formula	space group	case	functional	remark	result
ordered Ga0.6Al0.4As	I-4m2	+3% [100] uniaxial strain, lateral dimensions fixed	r2SCAN	-	electron effective mass 0.08 m_e
CsAgCdS2	P2/c	-	HSE06	-	formation energy -0.79 eV/atom
CdZnTe2	R3m	-3% biaxial strain in the (0001) plane	PBEsol	without LO-TO splitting	highest zone-center phonon 183 cm-1
WZrSe3Te	P-3m1	keeping the WMoSe3Te lattice	r2SCAN+rVV10	-	theoretical band gap 0.00 eV